Ti₂Rb₂C₉S₄ (P3̄m1, #164)
functional: r²SCAN
shear elastic modulus: 37 GPa
Young's modulus (Y): 94 GPa

Ti₂SiAs (Cmcm, #63)
functional: r²SCAN
shear elastic modulus: 81 GPa
Young's modulus (Y): 201 GPa

Pd3Tl (P63/mmc)
functional: LDA
shear elastic modulus: 40 GPa
Young's modulus (Y): 111 GPa

Fe₁₂V₂Ta₃Y (I4̄m2, #119)
functional: r²SCAN
shear elastic modulus: 77 GPa
Young's modulus (Y): 195 GPa

NbLi₄O₅ (P1, #1)
functional: r²SCAN
shear elastic modulus: 57 GPa
Young's modulus (Y): 139 GPa

AgLi₂SiO₄ (Pc, #7)
functional: r²SCAN
shear elastic modulus: 32 GPa
Young's modulus (Y): 83 GPa

CrPoAt (P2₁/m, #11)
functional: r2SCAN+rVV10
shear elastic modulus: 13 GPa
Young's modulus (Y): 33 GPa

GaV₅TiSb (Pmm2, #25)
functional: r²SCAN
shear elastic modulus: 59 GPa
Young's modulus (Y): 151 GPa

In₈FeMn₃Cu₄O₂₀ (Pm, #6)
functional: r2SCAN+U
shear elastic modulus: 41 GPa
Young's modulus (Y): 114 GPa

Ru₂Pb₃O₈ (C2, #5)
functional: r²SCAN
shear elastic modulus: 58 GPa
Young's modulus (Y): 145 GPa

Sn₃Pb₅TiRb₂Cs₁₀S₄ (P1̄, #2)
functional: r2SCAN+rVV10
shear elastic modulus: 4 GPa
Young's modulus (Y): 11 GPa

Al₈Pd₄NiFe₃ (Pm3̄m, #221)
functional: r2SCAN+rVV10
shear elastic modulus: 87 GPa
Young's modulus (Y): 221 GPa

Zn₂MnAs₂ (R3̄m, #166)
functional: r²SCAN
shear elastic modulus: 29 GPa
Young's modulus (Y): 77 GPa

Fe₂Zn₃SiS₈ (Aem2, #39)
functional: r²SCAN
shear elastic modulus: 25 GPa
Young's modulus (Y): 64 GPa

LiFeAu2Al2 (P-3m1)
functional: r²SCAN
shear elastic modulus: 34 GPa
Young's modulus (Y): 91 GPa

Rh₅CoMg₂B₂ (P4/mbm, #127)
functional: r²SCAN
shear elastic modulus: 92 GPa
Young's modulus (Y): 240 GPa